DFT results

With optB88-vdW on rev-vdW-DF2 geometries, we obtain for an ordered monolayer of the amine C18H39N (R-NH2 → RNH2*, R = octadecyl) on bare monoclinic ZrO2(001) (2.48 molecules per nm², 2 per cell) (remark: not checked against measurements; the surface may rebuild to a lower form; includes a rearrangement of the surface) a reaction energy per molecule (from the uncoated surface and the gas, negative if favourable) of -3.44 eV.